Calculated properties

At the GGA-PBEsol level, the Mo impurity on the (111) surface of Cu in Fm-3m (Mo adatom bound to the {100}-microfaceted (A) step of unreconstructed (557), terrace width 12.4 Å, Mo spacing 7.6 Å along the step) shows a vertical distance above the unrelaxed step edge of -0.04 angstrom, an in-plane offset Δx from the unrelaxed step edge in the step-down direction of 2.18 angstrom and a closest Mo-Cu contact of 2.52 angstrom.

According to GGA-PBEsol, the Au impurity on the (0001) surface of Ru in P63/mmc (unreconstructed vicinal (01-19), alternating A/B steps, avg. terrace width 10.5 Å, Au site: step-attached adatom at close-packed A step (square microfacet), step coverage: 1 Au/8.1 Å) has a vertical distance above the unrelaxed step edge of 0.06 angstrom, an in-plane offset Δx from the unrelaxed step edge in the step-down direction of 2.26 angstrom and a closest Au-Ru contact of 2.68 angstrom.